DFT results

## Rb₂KRhCl₆ (space group P-3m1, #164), sulfur at the chlorine position, 1-in-18 replacement
DFT (PBEsol) results
substitution energy E_sub: 2.26 eV

## wurtz-stannite AgCd₂GaS₄, titanium at the gallium position, 1-in-4 replacement
N12 results
remark: doubtful: it includes the strain energy of another functional's geometry
substitution energy E_sub: -0.34 eV

## ordered Hf₀.₅Zr₁.₅S₃ (space group C2/m, #12), selenium at the sulfur position (site 2 of 2), 1-in-18 replacement
DFT (PBEsol) results
substitution energy E_sub: 0.53 eV

## β-Al₂TiO₅ (space group Cmcm, #63), tin at the aluminum position, 1-in-12 replacement
AM05 results
remark: doubtful: it includes the strain energy of another functional's geometry
substitution energy E_sub: 5.21 eV

## ordered GeS₀.₃₇₅Se₀.₅Te₀.₁₂₅ (space group Cm, #8), phosphorus at the selenium position (site 2 of 4), 1-in-12 replacement
DFT (PBEsol) results
remark: doubtful
substitution energy E_sub: 0.69 eV

## AgAlO₂ (space group P6₃/mmc, #194), sulfur at the oxygen position, 1-in-16 replacement
SCAN results
remark: doubtful: it includes the strain energy of another functional's geometry
substitution energy E_sub: 4.24 eV

## In4Se3S, Cl substituting for Se (site 3 of 3) in a sheet, 1 in 12
vdW-DF3-opt2 results
remark: doubtful: it includes the strain energy of another functional's geometry
substitution energy E_sub: 0.15 eV

## Pt₄Ni₂GeSi₂ (space group Pm, #6), antimony at the silicon position (site 2 of 2), 1-in-8 replacement
hybrid DFT (HSE06) results
substitution energy E_sub: 1.97 eV

## In₃B₃P₅As (space group P3m1, #156), germanium at the indium position (site 2 of 3), 1-in-9 replacement
PET-OMat-S (machine-learned potential) results
substitution energy E_sub: -0.31 eV

## Au₇AgIn₂Sn₂ (space group C2/m, #12), germanium at the tin position, 1-in-4 replacement
hybrid DFT (HSE06) results
remark: doubtful: it includes the strain energy of another functional's geometry
substitution energy E_sub: 0.64 eV

## La₄Si₂Sb (space group I-42d, #122), germanium at the silicon position, 1-in-8 replacement
MACE-MPA-0 (machine-learned potential) results
substitution energy E_sub: -0.42 eV

## MgZnGaAl₂ (space group I4mm, #107), indium at the aluminum position, 1-in-10 replacement
N12 results
substitution energy E_sub: 0.51 eV

## wolframite-type MgWO₄, gold at the magnesium position, 1-in-4 replacement
vdW-DF2 results
remark: doubtful: it includes the strain energy of another functional's geometry
substitution energy E_sub: 8.12 eV

## Pd₅InSe (space group P4/mmm, #123), bromine at the selenium position, 1-in-4 replacement
PET-OMat-S (machine-learned potential) results
substitution energy E_sub: 1.51 eV

## Y₂NbIr₄Si₃ (space group P-4m2, #115), gallium at the silicon position (5-fold site), 1-in-12 replacement
DFT (PBEsol) results
substitution energy E_sub: 1.11 eV

## AgNCO (space group P2₁/m, #11), bismuth at the carbon position, 1-in-8 replacement
r2SCAN+rVV10 results
remark: doubtful
substitution energy E_sub: 3.63 eV

## Ta₂NbW₄ (space group Cm, #8), vanadium at the tantalum position (8-fold site), 1-in-8 replacement
hybrid DFT (HSE06) results
remark: doubtful: it includes the strain energy of another functional's geometry
substitution energy E_sub: 0.07 eV

## LaZn₂GaGe (space group Cmme, #67), nickel at the germanium position, 1-in-6 replacement
hybrid DFT (HSE06) results
substitution energy E_sub: 0.54 eV

## Ge₂BiInTe₅ (space group P3m1, #156), lead at the indium position, 1-in-4 replacement
rVV10 results
substitution energy E_sub: -0.06 eV

## Ba₂Ti₆O₁₃ (space group C2/m, #12), lutetium at the titanium position (site 3 of 3), 1-in-12 replacement
SOGGA11 results
remark: doubtful: it includes the strain energy of another functional's geometry
substitution energy E_sub: -0.71 eV

## Ca₂IrSn₈ (space group P4/mmm, #123), strontium at the calcium position, 1-in-8 replacement
hybrid DFT (HSE06) results
substitution energy E_sub: -0.09 eV

## MgCo₆P₄ (space group P-6m2, #187), chlorine at the phosphorus position (9-fold site), 1-in-12 replacement
r2SCAN+rVV10 results
substitution energy E_sub: 4.94 eV

## Pt₆CuSb (space group Fm-3m, #225), indium at the antimony position, 1-in-4 replacement
DFT (PBEsol) results
remark: doubtful
substitution energy E_sub: -0.65 eV

## MgAg₂SnSe₄ (space group I-42m, #121), lead at the silver position, 1-in-10 replacement
rVV10 results
remark: doubtful: it includes the strain energy of another functional's geometry
substitution energy E_sub: 0.07 eV